Computed values

crystal, space group, theory, remark, result, experiment
Rh4In3Ga, Im-3m, r²SCAN+rVV10, -, bulk modulus 187 GPa, -
GaN, -, r²SCAN+rVV10, -, G 114 GPa; elastic modulus 287 GPa, "shear modulus 120 GPa (isotropic average), Young's modulus 308 GPa (single crystal)"
HgZnTeS, R3m, r²SCAN, -, mass density 6.51 g/cc; energy above the convex hull of competing phases 156 meV/atom; cohesive energy 2.22 eV/atom, -
Ti3Zn2Al2, I4/mmm, r²SCAN, the magnetic order is undecided, net magnetization 0.00 Bohr magnetons per atom, -
CaIn2Bi, P4mm, r²SCAN+rVV10, -, net magnetization 0.00 Bohr magnetons per atom, -
YSb3Te6, R3m, r²SCAN+rVV10, -, calculated band gap 0.55 eV, -
SiTe, Pnma, HSE06 with spin-orbit coupling, -, calculated band gap 0.30 eV, "SiTe (amorphous): optical gap 1.24 eV (mobility edge to mobility edge transition, pump-probe reflectivity)"
Sc4C3, I-43d, evGW0, -, calculated band gap 1.09 eV, -
YTiP, P4/nmm, r²SCAN, -, ΔHf -1.23 eV/atom, -
SnS2, Ibam, HSE06+D3, -, V/N 27.4 Å³ per atom, -
AlSb, -, "at 0 K, r²SCAN", -, maximum rij^S 2.21 pm/V; clamped (n³r/ε)_max with ε along the field 6.24 pm/V; max. n³r^S 71.9 pm/V, -
Ga2Te2Se, Cc, r²SCAN's bands fitted to HSE06's (with spin-orbit coupling), -, E_CBM − E_VBM of the bands used (HSE06+SOC) 1.81 eV, -